bixbyite In2O3 (Ia-3, no. 206), substitutional vanadium impurity at the In site, charge 0, spin 1, on the In site with 6 O at a mean 2.19 Å, about C2 symmetry, nucleus: In with 6 O at 2.12 to 2.25 Å, 3.35 Å from the atom with the most spin, mean of 2 alike
functional: HSE06
remark: the isotropic part lacks core polarization
Fermi contact hyperfine parameter a of ¹¹⁵In: 42.8 MHz
anisotropic ¹¹⁵In hyperfine interaction constant b (A∥ = a + 2b): 0.82 MHz